BaZnGa3 in I4mm, tetragonal, element: Zn / r2SCAN / mean binding energy of the Zn: 1.09 eV / mean voltage for removing all the Zn: 0.54 V / swelling with the Zn, against the emptied crystal: 5.1 % / energy above rivals with all the Zn removed: 247 meV per atom